| compound | symmetry | system | theory | remark | result | experimental value |
|---|---|---|---|---|---|---|
| LiHf2N3 | P-3m1 | - | LDA | doubtful: it includes the strain energy of another functional's geometry | formation energy per atom -2.10 eV per atom | - |
| BaCaMg | I4mm | - | PBEsol | - | DOS within ~0.2 eV of EF 1.067 states/eV per atom; avg. Fermi velocity vF 3.246 10⁵ m/s; G_Hill 10.30 GPa; E_Hill 25.74 GPa; c11 25.19 GPa; c12 11.01 GPa | - |
| Sr3Al2O6 | I4/mmm | at 6 GPa | BLYP | - | calculated smallest direct gap 2.570 eV | Sr3Al2O6 (Pa-3) at ambient pressure: band gap 6.3 eV |
| Ta8AlGaGe2 | P422 | - | r²SCAN+SOC | - | cell volume per atom 16.8 Å³/atom | - |
| inverse Heusler Mn2FeAl | F-43m | - | r²SCAN | - | net magnetization 2.26 μB per atom | - |
| As2O3 | P31c | - | LDA | - | calculated smallest direct gap 2.826 eV | As2O3 (monoclinic, P21/c): band gap 4.0 eV |
| ZnAl2ZrN4 | Pm | - | LDA | - | cell volume per atom 11.6 Å³/atom | - |
| Ba2HfZrAu4Ga4 | Imm2 | - | r²SCAN | - | ρ 9.721 g/cm3; mean NN distance 2.805 Å; a 4.482 Å; unit-cell edge length b 15.77 Å; unit-cell parameter c 7.785 Å; mean bond length at the Hf site for 12-fold coordination 2.964 Å | - |